Simulation summary

Compound & Symmetry & Case & Method & Remark & Result \\
\hline
bare Si(100) in the p(2×2) buckled-dimer reconstruction & - & C atom (bonded to H and 2 C; one of 4 alike) of intact adsorbed MgCp2, adsorbate coverage of 0.85 per nm² & r2SCAN on r2SCAN+rVV10 geometries & partly dissociated, with a bond stretched by over 18% & ground-state QTAIM charge of C -0.07 e \\
threefold-coordinated Ga atom with one dangling bond and three N neighbours, near the interface between SiO2 and the polar faces of Al0.25Ga0.75N & - & 0.6 Å into the Al0.25Ga0.75N from interface 1, the metal face, (0001), of Al0.25Ga0.75N against SiO2, total charge 0, reaction: Ga• + H2 → Ga-H + H & RPBE & one path at one site in one model; the H2 is bound to the site; the released atom ends up bonded, not free; not checked against measurements & activation energy of the forward reaction 1.30 eV; back-reaction barrier, Eb,rev 1.06 eV; reaction energy (negative = exothermic) 0.24 eV \\
clean RuAl(110) & - & C atom (bonded to O and Co, and to 2 Ru and Al of the surface; one of 2 alike) of intact adsorbed Co(CO)3(NO), adsorbate coverage of 1.00 per nm² & PBEsol ΔSCF on r2SCAN+rVV10 geometries & not checked against measurements; at best metastable, as a reacted form is lower & binding-energy shift ΔEb of the C 1s photoemission peak after adding the work function of the surface without adsorbates, taking C attached to O and Co in gas-phase Co(CO)3(NO) as zero -3.52 eV \\
conversion of surface-bound cyclo[C(CCH)CHCHCHCHCH] to cyclo[C(CCH)CCHCHCHCH] by O adatoms, with OH* as co-product, on Mo(110) & - & - & optB88-vdW//rev-vdW-DF2 & the same calculation in rev-vdW-DF2 missed its lab check & transition-state energy relative to the separately adsorbed reactants 1.82 eV \\
gas-phase dissociative electron attachment e⁻ + Ta(NtBu)F → Ta(NtBu)⁻ + F & - & - & ωB97M-V//ωB97X-D3(BJ) & not checked against measurements; spin-contaminated & 0 K thermochemical threshold energy 5.74 eV \\
gas-phase ion-pair formation e⁻ + AsCl2(OEt) → AsCl(OEt)⁺ + Cl⁻ + e⁻ & - & - & B2GP-PLYP-D3(BJ)//ωB97X-D3(BJ) & not checked against measurements & 0 K thermochemical threshold energy 7.40 eV \\
surface reaction CCNC_ads → C2_ads + CN_ads at the Al/Co-terminated (110) surface of CoAl & - & - & harmonic transition-state theory on RPBE//rev-vdW-DF2 & the program warned about an electronic state & log10(k_rev/s⁻¹) at 300 °C, per site at unit coverages 1.8 \\
Cu & #225 & (111) cleavage through a layer of substitutional Ta on Cu sites, 4.52 Ta atoms/nm² (1 per 4 primitive in-plane cells), charge-neutral supercell, cleavage plane between atomic layers 2.06 Å apart, Ta in the crystal prior to cleavage & DFT (r2SCAN) & - & Bader charge on Ta 1.10 e; d_min(Ta-Cu) 2.527 angstrom; expansion perpendicular to the sheet 0.21 angstrom \\
gas-phase reaction BiCl2(OSiMe3) → BiCl2 + OSiMe3 & - & - & a collision-limit estimate on r2SCAN-D4//PBE0-D3(BJ) & not checked against measurements & log10 of the upper limit to the high-pressure-limit rate constant (s⁻¹) at 200 °C -14.6; log10 of the upper limit to the high-pressure-limit rate constant (s⁻¹) at 300 °C -8.6; log10 of the upper limit to the high-pressure-limit rate constant (s⁻¹) at 400 °C -4.4 \\
amorphous mixed oxide of indium, gallium and zinc in the atomic proportions 3:1:2 & - & O atom (bonded to 2 In and 1 Ga at 1.82 to 2.15 Å), defect-free, melt-quenched sample 3 & r2SCAN with semicore states & such values missed their lab check; a learned potential made the glass & electric quadrupole coupling constant C_Q of the O-17 nucleus 4.41 MHz \\
polar orthorhombic (Pca21) HfO2 with Y on 3.12% of the cation sites and F on 1.56% of the anion sites & - & stress-free, one quasi-random Hf31YO63F cell, uniform polarization reversal through the tetragonal structure & r2SCAN+rVV10 & not checked against measurements & activation barrier for ferroelectric switching 82.9 meV per formula unit; energy difference between the reversed and initial states at fixed dopant positions 3.2 meV per formula unit; Ps along c (ΔP/2) 52.0 μC/cm2 \\
the aqueous cleavage of the Si-O bond of Si(CH3)3-OSi(OH)3 (a cluster model of a silylated oxide or low-k film) by OH⁻ with N(CH3)4⁺ & - & 3 further explicit waters, etchant at 1 mol/L, its parts already together, associative path & ωB97M-V/SMD//B3LYP-D4 & this method missed its lab check & in vacuo electronic energy contribution to the free energy of activation at 25 °C 158.5 kJ mol⁻¹; continuum solvation correction ΔΔG_solv to the free-energy barrier at 25 °C -66.1 kJ mol⁻¹; zero-point vibrational energy (ZPVE) contribution to the Gibbs energy of activation at 25 °C -7.8 kJ mol⁻¹; thermal enthalpy part of the Gibbs energy barrier at 25 °C 0.2 kJ mol⁻¹; contribution of the entropy of activation to ΔG‡ at 25 °C (−TΔS‡) -0.7 kJ mol⁻¹ \\